Calculated properties

HSEsol run on Al4AsS3 (I4/mmm), +2.4% uniaxial strain along [001] finished: atomic volume = 17 Å^3/atom
PBEsol run on NbTi₅C₂N₄ (Amm2) finished: atomic volume = 10 Å^3/atom